{"formula": "capacitor at V = 0 (film: wurtzite Al0.75Sc0.25N (0001), both electrodes: ZrN (111) with Zr termination)", "case": "8 cation planes thick, ordered alloy with zigzag chains of the rarer cation, rock-salt ZrN strained to fit the film, abrupt single-domain model", "xc": "RPBE on r²SCAN+rVV10 geometries", "remark": "the same calculation in HSE06 missed its lab check; a band edge is near the Fermi level in r2SCAN+rVV10, so carriers may spill into the film", "electron barrier (interface that the polarization points away from) [eV]": 0.23, "electron barrier (interface that the polarization points toward) [eV]": 1.32, "hole barrier (interface that the polarization points away from) [eV]": 3.61, "hole barrier (interface that the polarization points toward) [eV]": 2.53}
{"formula": "a shorted capacitor of polar (Pca21) Hf0.5Zr0.5O2 (001) between Ti-ended TiN(111) electrodes", "case": "8 cation planes thick, ordered alloy, rock-salt TiN strained to fit the film, abrupt single-domain model, polarization counted from cubic fluorite, with 1 O removed for each outermost cation at its top interface, polarized toward the top interface", "xc": "PBEsol with a finer k-mesh on r²SCAN+rVV10 geometries", "remark": "the same calculation in HSE06 missed its lab check; a band edge is near the Fermi level in r2SCAN+rVV10, so carriers may spill into the film", "electron barrier (interface that the polarization points away from) [eV]": 0.68, "electron barrier (interface that the polarization points toward) [eV]": 0.20, "hole barrier (interface that the polarization points away from) [eV]": 3.33, "hole barrier (interface that the polarization points toward) [eV]": 3.81}
{"formula": "capacitor at V = 0 (film: wurtzite Al0.67Sc0.33N (0001), both electrodes: CoAl (001) with Co termination)", "case": "8 cation planes thick, ordered alloy with zigzag chains of the rarer cation, CsCl-type CoAl strained to fit the film, abrupt single-domain model", "xc": "LDA on r²SCAN+rVV10 geometries", "remark": "the same calculation in HSE06 missed its lab check; sensitive to spin; a band edge may be pinned at the Fermi level", "electron barrier (interface that the polarization points away from) [eV]": 1.31, "electron barrier (interface that the polarization points toward) [eV]": 0.28, "hole barrier (interface that the polarization points away from) [eV]": 1.15, "hole barrier (interface that the polarization points toward) [eV]": 2.18}
{"formula": "(0001)-oriented wurtzite Al0.67Sc0.33N between shorted (111)-oriented platinum electrodes", "case": "8 cation planes thick, ordered alloy with zigzag chains of the rarer cation, at +1% biaxial strain, fcc Pt strained to fit the film, abrupt single-domain model", "xc": "HSE06 band edges on the r²SCAN+rVV10 line-up", "remark": "this method missed its lab check", "electron barrier (interface that the polarization points away from) [eV]": 2.07, "electron barrier (interface that the polarization points toward) [eV]": 2.27, "hole barrier (interface that the polarization points away from) [eV]": 1.88, "hole barrier (interface that the polarization points toward) [eV]": 1.68}
{"formula": "shorted Hf0.5Zr0.5O2-based FeCAP (Pca21 phase, (001) orientation) with CoSi2(001) electrodes terminated by silicon", "case": "16 cation planes thick, ordered alloy, fluorite-type CoSi2 strained to fit the film, abrupt single-domain model, polarization counted from cubic fluorite", "xc": "LDA on r²SCAN+rVV10 geometries", "remark": "the same calculation in HSE06 missed its lab check; the electrode is strained by up to 5.1%", "electron barrier (interface that the polarization points away from) [eV]": 1.22, "electron barrier (interface that the polarization points toward) [eV]": 1.21, "hole barrier (interface that the polarization points away from) [eV]": 2.75, "hole barrier (interface that the polarization points toward) [eV]": 2.75}
{"formula": "capacitor at V = 0 (film: wurtzite AlN (0001), both electrodes: CoSi2 (001) with Si termination)", "case": "8 cation planes thick, fluorite-type CoSi2 strained to fit the film, abrupt single-domain model", "xc": "PBEsol on r²SCAN+rVV10 geometries", "remark": "the same calculation in HSE06 missed its lab check; an electrode reconstructed", "electron barrier (interface that the polarization points away from) [eV]": 1.15, "electron barrier (interface that the polarization points toward) [eV]": 2.21, "hole barrier (interface that the polarization points away from) [eV]": 3.10, "hole barrier (interface that the polarization points toward) [eV]": 2.03}
{"formula": "a shorted capacitor of tetragonal (P4mm) BaTiO3 (001) between SrO-ended SrRuO3(001) electrodes", "case": "17 cation planes thick, ending in TiO2, cubic perovskite SrRuO3 strained to fit the film, abrupt single-domain model, with Hf in place of all the outermost cations at its top interface, polarized away from the top interface", "xc": "HSE06 band edges on the r²SCAN+rVV10 line-up", "remark": "this method missed its lab check", "electron barrier (interface that the polarization points away from) [eV]": 1.41, "electron barrier (interface that the polarization points toward) [eV]": 0.73, "hole barrier (interface that the polarization points away from) [eV]": 1.91, "hole barrier (interface that the polarization points toward) [eV]": 2.59}
{"formula": "capacitor at V = 0 (film: wurtzite GaN (0001), both electrodes: HfN (111) with Hf termination)", "case": "8 cation planes thick, rock-salt HfN strained to fit the film, single domain", "xc": "RPBE on r²SCAN+rVV10 geometries", "remark": "the same calculation in HSE06 missed its lab check; an interface reacted; a band edge is near the Fermi level in r2SCAN+rVV10, so carriers may spill into the film; in GaN, electron barriers came out too high and hole barriers too low", "electron barrier (interface that the polarization points away from) [eV]": 1.08, "electron barrier (interface that the polarization points toward) [eV]": -0.06, "hole barrier (interface that the polarization points away from) [eV]": 0.96, "hole barrier (interface that the polarization points toward) [eV]": 2.10}
{"formula": "shorted metal-ferroelectric-metal structure of Pca2_1 Hf0.5Zr0.5O2(111) with Ru(0001) as top and bottom electrodes", "case": "6 cation planes thick, ordered alloy, hcp Ru strained to fit the film, abrupt single-domain model, polarization counted from cubic fluorite, with 1/2 O added for each outermost cation at its top interface, polarized away from the top interface", "xc": "RPBE on r²SCAN+rVV10 geometries", "remark": "the same calculation in HSE06 missed its lab check", "electron barrier (interface that the polarization points away from) [eV]": 2.07, "electron barrier (interface that the polarization points toward) [eV]": 1.84, "hole barrier (interface that the polarization points away from) [eV]": 2.05, "hole barrier (interface that the polarization points toward) [eV]": 2.28}
{"formula": "a shorted capacitor of tetragonal (P4mm) BaTiO3 (001) between Pt(001) electrodes", "case": "17 cation planes thick, ending in BaO, at -1% biaxial strain, fcc Pt strained to fit the film, abrupt single-domain model", "xc": "PBEsol with a finer k-mesh on r²SCAN+rVV10 geometries", "remark": "the same calculation in HSE06 missed its lab check", "electron barrier (interface that the polarization points away from) [eV]": 0.37, "electron barrier (interface that the polarization points toward) [eV]": 0.82, "hole barrier (interface that the polarization points away from) [eV]": 1.48, "hole barrier (interface that the polarization points toward) [eV]": 1.03}
{"formula": "a shorted capacitor of wurtzite Al0.75Sc0.25N (0001) between B-ended ZrB2(0001) electrodes", "case": "8 cation planes thick, ordered alloy with zigzag chains of the rarer cation, AlB2-type ZrB2 strained to fit the film, abrupt single-domain model", "xc": "PBEsol with a finer k-mesh on r²SCAN+rVV10 geometries", "remark": "the same calculation in HSE06 missed its lab check", "electron barrier (interface that the polarization points away from) [eV]": 1.43, "electron barrier (interface that the polarization points toward) [eV]": 2.53, "hole barrier (interface that the polarization points away from) [eV]": 2.32, "hole barrier (interface that the polarization points toward) [eV]": 1.22}
{"formula": "capacitor at V = 0 (film: wurtzite Al0.67Sc0.33N (0001), both electrodes: TiN (111) with Ti termination)", "case": "8 cation planes thick, ordered alloy with zigzag chains of the rarer cation, at +1% biaxial strain, rock-salt TiN strained to fit the film, abrupt single-domain model", "xc": "PBEsol with a finer k-mesh on r²SCAN+rVV10 geometries", "remark": "the same calculation in HSE06 missed its lab check", "electron barrier (interface that the polarization points away from) [eV]": 0.45, "electron barrier (interface that the polarization points toward) [eV]": 1.38, "hole barrier (interface that the polarization points away from) [eV]": 2.37, "hole barrier (interface that the polarization points toward) [eV]": 1.43}
{"formula": "(0001)-oriented wurtzite Ga0.67Sc0.33N between shorted (111)-oriented platinum electrodes", "case": "8 cation planes thick, ordered alloy with zigzag chains of the rarer cation, fcc Pt strained to fit the film, abrupt single-domain model", "xc": "PBEsol on r²SCAN+rVV10 geometries", "remark": "the same calculation in HSE06 missed its lab check", "electron barrier (interface that the polarization points away from) [eV]": 1.82, "electron barrier (interface that the polarization points toward) [eV]": 2.08, "hole barrier (interface that the polarization points away from) [eV]": 1.23, "hole barrier (interface that the polarization points toward) [eV]": 0.97}
{"formula": "shorted metal-ferroelectric-metal structure of Pca2_1 HfO2(001) with Ti(0001) as top and bottom electrodes", "case": "8 cation planes thick, hcp Ti strained to fit the film, abrupt single-domain model, polarization counted from cubic fluorite", "xc": "HSE06 band edges on the r²SCAN+rVV10 line-up", "remark": "this method missed its lab check", "electron barrier (interface that the polarization points away from) [eV]": 1.55, "electron barrier (interface that the polarization points toward) [eV]": 1.21, "hole barrier (interface that the polarization points away from) [eV]": 4.57, "hole barrier (interface that the polarization points toward) [eV]": 4.92}
{"formula": "a shorted capacitor of polar (Pca21) ZrO2 (111) between Mo-ended MoN(0001) electrodes", "case": "6 cation planes thick, NiAs-type MoN strained to fit the film, abrupt single-domain model, polarization counted from cubic fluorite", "xc": "PBEsol with a finer k-mesh on r²SCAN+rVV10 geometries", "remark": "the same calculation in HSE06 missed its lab check; the film became distorted at an interface", "electron barrier (interface that the polarization points away from) [eV]": 1.08, "electron barrier (interface that the polarization points toward) [eV]": 0.88, "hole barrier (interface that the polarization points away from) [eV]": 2.75, "hole barrier (interface that the polarization points toward) [eV]": 2.95}
{"formula": "polar tetragonal (P4mm) PbTiO3(001) slab between the (001) faces of two short-circuited palladium electrodes", "case": "16 cation planes thick, ending in TiO2 below and PbO above, fcc Pd strained to fit the film, abrupt single-domain model, polarized away from the top interface", "xc": "PBEsol on r²SCAN+rVV10 geometries", "remark": "the same calculation in HSE06 missed its lab check; carriers spilled into the film in r2SCAN+rVV10, so barriers and fields reflect a pinned band edge, not the interface", "electron barrier (interface that the polarization points away from) [eV]": 1.22, "electron barrier (interface that the polarization points toward) [eV]": -0.11, "hole barrier (interface that the polarization points away from) [eV]": 0.37, "hole barrier (interface that the polarization points toward) [eV]": 1.70}